DFT results

CaFe2Se4 in Cccm was studied in r²SCAN, where its formation enthalpy equals -0.91 eV per atom. AuCrS2 in R-3m was studied in HSE, where its calculated lowest direct bandgap equals 2.64 eV. Within r²SCAN, NpCu2Ge2 in I4/mmm is found to have a calculated density of 9.85 g/cm^3, an energy above the lowest-energy combination of other phases of -106 meV per atom, a cohesive energy of the solid of 4.43 eV per atom and a DOS at the Fermi level of 0.26 per eV per atom. Within r²SCAN, ThSiSe in I4/mmm is found to have a magnetization M of 0.00 μB/atom. LaMgBeH7 in P212121 was studied in r²SCAN, where its volume per atom equals 9.1 A^3/atom. Within r2SCAN+rVV10, KMnFeP2 in P42/mmc is found to have a calculated density of 3.47 g/cm^3, an energy above the lowest-energy combination of other phases of 28 meV per atom, a cohesive energy of the solid of 3.86 eV per atom and a DOS at the Fermi level of 0.27 per eV per atom. OsMoBr6 in Pmm2 was studied in r2SCAN+U+rVV10, where its maximum atomic magnetic moment μ_max equals 2.18 μB and its net magnetization equals 0.00 T. KCu2TaSe4 in Ama2 was studied in HSE, where its calculated energy band gap equals 2.49 eV. Na3UO4 in Cmmm was studied in r2SCAN+U, where its calculated energy band gap equals 2.18 eV. Within r²SCAN, Sr3Mn2O8 in R-3m is found to have a magnetization M of 0.00 μB/atom. silyl rubidium (RbSiH3) in P21/m was studied in HSE, where its calculated lowest direct bandgap equals 3.01 eV. In the lab, AgI (phase not stated) shows a formation enthalpy of -62 kJ/mol (298 K). Within r2SCAN+D4, AgI in P3m1 is found to have a formation enthalpy of -0.25 eV per atom.